Calculations on Si0.03125Ge0.96875/AlAs on Ge(110) with HSE06 + SOC (remark: this method failed a lab check: barrier for electrons) yield a conduction-band edge of AlAs above that of Si0.03125Ge0.96875 of -0.003 eV.
Calculations on MgS0.75Te0.25/Cd0.25Mg0.75Se on InP(001) with HSE06 + SOC yield a conduction-band edge of Cd0.25Mg0.75Se above that of MgS0.75Te0.25 of -0.535 eV, a valence-band edge of MgS0.75Te0.25 above that of Cd0.25Mg0.75Se of 0.303 eV, a calculated band gap of MgS0.75Te0.25 of 3.087 eV and a calculated band gap of Cd0.25Mg0.75Se of 2.855 eV.